Simulation summary

compound, system, method, remark, result
P diffusion along the (21-31) twin boundary in hcp Ru, -, RPBE, the same calculation in r2SCAN missed its lab check, "activation energy Q for diffusion parallel to [-12-1-3], incl. any defect formation 1.38 eV; activation energy including any defect formation (in the plane, perpendicular to [-12-1-3]) 2.04 eV"
Si diffusion along the Σ11 (113)[1-10] symmetric tilt grain boundary in fcc Cu, -, RPBE, the same calculation in r2SCAN missed its lab check, "activation energy Q for diffusion parallel to [1-10], incl. any defect formation 1.15 eV; activation energy Q for diffusion parallel to [33-2], incl. any defect formation 1.46 eV; activation energy difference relative to bulk diffusion, along the easiest direction -0.41 eV; minimum Q_gb plus segregation energy, relative to lattice diffusion -0.47 eV"
O diffusion along the coincidence interface of Rh(111) with N-terminated wurtzite AlN(000-1), "domain-matched at 4:3 surface unit cells, 30° twist, AlN carrying strains of -0.1% and -0.1%", RPBE, "the same calculation in r2SCAN missed its lab check; an idealized interface; metastable, as the host can rebuild around the defect", "activation energy Q for diffusion parallel to [-101], incl. any defect formation 1.78 eV; activation energy Q for diffusion parallel to [1-21], incl. any defect formation 1.78 eV; activation energy difference relative to bulk diffusion, along the easiest direction 0.45 eV; minimum Q_gb plus segregation energy, relative to lattice diffusion -0.93 eV"
Cl transport along the coincidence interface of Rh(111) with β-Si3N4(0001), "domain-matched at 25:3 surface unit cells, 30° twist, Si3N4 carrying strains of 2% and 2%", r2SCAN, this method missed its lab check; an idealized interface, "activation energy Q for diffusion parallel to [-101], incl. any defect formation 3.22 eV; activation energy Q for diffusion parallel to [1-21], incl. any defect formation 3.22 eV; activation energy difference relative to bulk diffusion, along the easiest direction 0.49 eV; minimum Q_gb plus segregation energy, relative to lattice diffusion -1.96 eV"
bismuth diffusion in the Rh lattice, -, PBEsol, the same calculation in r2SCAN missed its lab check, "activation enthalpy of diffusion, including any defect formation enthalpy 3.51 eV"
Co diffusion along the Σ5 (310)[001] symmetric tilt grain boundary in fcc Ir, -, PBEsol, the same calculation in r2SCAN missed its lab check, "activation energy Q for diffusion parallel to [001], incl. any defect formation 2.02 eV; activation energy Q for diffusion parallel to [1-30], incl. any defect formation 2.51 eV; activation energy difference relative to bulk diffusion, along the easiest direction -2.34 eV; minimum Q_gb plus segregation energy, relative to lattice diffusion -2.50 eV"
O diffusing along a symmetric Σ5 (310)[001] tilt boundary in BCC tungsten, -, PBEsol, the same calculation in r2SCAN missed its lab check, "activation energy Q for diffusion parallel to [001], incl. any defect formation 0.90 eV; activation energy Q for diffusion parallel to [1-30], incl. any defect formation 1.45 eV; activation energy difference relative to bulk diffusion, along the easiest direction 0.70 eV; minimum Q_gb plus segregation energy, relative to lattice diffusion -1.96 eV"
Fe transport along the coincidence interface of Cu(111) with β-Si3N4(0001), "domain-matched at 9:1 surface unit cells, 0° twist, Si3N4 carrying strains of -0.3% and -0.3%", PBEsol, the same calculation in r2SCAN missed its lab check; an idealized interface, "activation energy Q for diffusion parallel to [-101], incl. any defect formation 2.15 eV; activation energy Q for diffusion parallel to [1-21], incl. any defect formation 2.15 eV"
P diffusion along the coincidence interface of Ru(0001) with Si-terminated 3C-SiC(111), "domain-matched at 4:3 surface unit cells, 30° twist, SiC carrying strains of 1.4% and 1.4%", PBEsol, the same calculation in r2SCAN missed its lab check; an idealized interface, "activation energy Q for diffusion parallel to [2-1-10], incl. any defect formation 2.58 eV; activation energy Q for diffusion parallel to [01-10], incl. any defect formation 2.58 eV; activation energy difference relative to bulk diffusion, along the easiest direction -1.38 eV; minimum Q_gb plus segregation energy, relative to lattice diffusion -2.13 eV"
Mg diffusion along the Σ7(321)[-111] STGB in fcc Al, -, r2SCAN, this method missed its lab check, "activation energy Q for diffusion parallel to [-111], incl. any defect formation 1.24 eV; activation energy Q for diffusion parallel to [1-45], incl. any defect formation 1.24 eV"
Ti diffusion along the Σ3 (110) twist grain boundary in bcc Mo, -, PBEsol, the same calculation in r2SCAN missed its lab check, "activation energy Q for diffusion parallel to [1-12], incl. any defect formation 3.91 eV; activation energy Q for diffusion parallel to [1-1-1], incl. any defect formation 3.67 eV; activation energy difference relative to bulk diffusion, along the easiest direction -0.71 eV; minimum Q_gb plus segregation energy, relative to lattice diffusion -0.56 eV"
H diffusion in bulk bcc Nb, -, r2SCAN, this method missed its lab check, "activation enthalpy of diffusion, including any defect formation enthalpy 0.15 eV"
"W diffusion along the coincident-site Rh(111)/TaN(0001) heterointerface (Ta-terminated, WC-type TaN)", "domain-matched at 16:13 surface unit cells, 13.9° twist, TaN carrying strains of 1.5% and 1.5%", RPBE, "the same calculation in r2SCAN missed its lab check; an idealized interface; metastable, as the host can rebuild around the defect", "activation energy Q for diffusion parallel to [-101], incl. any defect formation 3.46 eV; activation energy Q for diffusion parallel to [1-21], incl. any defect formation 3.46 eV; activation energy difference relative to bulk diffusion, along the easiest direction -0.44 eV; minimum Q_gb plus segregation energy, relative to lattice diffusion -0.25 eV"
Cu diffusion in bulk fcc Au, -, PBEsol, the same calculation in r2SCAN missed its lab check, "activation enthalpy of diffusion, including any defect formation enthalpy 1.25 eV"
W transport along the coincidence interface of Mo(110) with β-Si3N4(0001), "domain-matched at 15:2 surface unit cells, 19.5° twist, Si3N4 carrying strains of 3.6% and 1.5%", RPBE, the same calculation in r2SCAN missed its lab check; an idealized interface, "activation energy Q for diffusion parallel to [-111], incl. any defect formation 3.69 eV; activation energy Q for diffusion parallel to [1-12], incl. any defect formation 3.69 eV; activation energy difference relative to bulk diffusion, along the easiest direction -0.52 eV; minimum Q_gb plus segregation energy, relative to lattice diffusion -0.55 eV"